crystal  case  method  result
aqueous [SbF5(OH)]⁻  octahedral, singlet  ωB97M-V/SMD//B3LYP-D4 with no outer waters  minimum Sb–F Wiberg bond order 0.50; highest Wiberg bond index (WBI) between Sb and F 0.51; Sb–OH Wiberg bond index 0.68
aqueous [SbF2(OH)(H2O)2]  distorted square pyramidal, singlet  ωB97M-V/SMD//B3LYP-D4 with no outer waters  minimum Sb–F Wiberg bond order 0.50; highest Wiberg bond index (WBI) between Sb and F 0.51; Sb–OH Wiberg bond index 0.72; lowest Sb–O(H2O) WBI 0.13; largest Sb–water Wiberg bond order 0.15